Computed values

We ran B3LYP on NiPtK₄H₄ (space group #123) (-3% axial strain along [110] at fixed cross-section) and found that its calculated E_gap is 1.24 eV.

When SiO₂ (space group #5) ((001) biaxial strain, ε = +1%) is calculated with DFT-PBE, the a-axis length is 7.740 Å, the b-axis lattice constant is 12.18 Å, the lattice constant c is 4.944 Å, the D_calc is 1.877 g/cm3, the average nearest-neighbor distance ⟨dNN⟩ is 1.630 Å and the minimum distance from O to its nearest neighbors is 1.620 Å. Measurements on unstrained SiO2 (amorphous, fused quartz) find a density of 2200 kg/m³ (298 K).